1. trigonal RhCdTlCl6 (P312, No. 149): HSE06 hybrid DFT lowest optical-branch frequency at the BZ center (negative for an imaginary mode) 30.08 cm-1
2. monoclinic ZnHgSeS (Cc, No. 9), +2.4% [010] uniaxial strain: HSE06 hybrid DFT lowest optical-branch frequency at the BZ center (negative for an imaginary mode) 36.94 cm-1
3. rhombohedral CNH6F (R3m, No. 160), +1.5% (0001) biaxial strain: r²SCAN+D3(BJ) lowest optical-branch frequency at the BZ center (negative for an imaginary mode) 123.5 cm-1
4. Ca2NI (P63/mmc), +1% biaxial strain in the (10-10) plane: GGA-PBEsol lowest optical-branch frequency at the BZ center (negative for an imaginary mode) 49.87 cm-1, mean high-frequency relative permittivity 5.810, long-wavelength index of refraction (isotropic average) 2.410